Task: estimate the r2SCAN+rVV10 result for a free-standing (010) film of 6 cation layers cut from polar orthorhombic (Pca21) ZrO2 (polar axis c, with 2 HF taken up on each face per 27 Å² cell) (remark: the same calculation in HSE06 missed its lab check; sensitive to the arrangement of H; the k-mesh can miss a band edge).
Answer: bulk-referenced IP of the surface with the higher vacuum energy 7.28 eV and bulk-referenced ionization potential on the side with the lower vacuum level 7.13 eV

Q: What does one-shot HSE06 on r2SCAN+rVV10 orbitals and geometries give for a free-standing (010) film of 4 cation layers cut from polar orthorhombic (Pca21) HfO2 (polar axis c, in-plane lattice relaxed, with areas as cut, bare) (remark: not checked against measurements; the k-mesh can miss a band edge)?
A: The ionisation potential averaged over the two faces is 8.27 eV, the EA (average of both surfaces) is 2.82 eV and the computed VBM–CBM gap (counting any surface states) is 5.45 eV.

Q: What does HSE06 on r2SCAN+rVV10 geometries give for a t-Hf0.5Zr0.5O2 (110) slab in vacuum (P42/nmc, 4 cation layers) (indexed with a = 3.6 Å, b = 3.6 Å, c = 5.2 Å, alternating Hf/Zr planes, unpassivated, symmetry imposed) (remark: this method missed its lab check; keeps its phase only while its symmetry is held; the k-mesh can miss a band edge)?
A: The ionisation potential from the bulk valence band maximum averaged over the two faces is 9.05 eV.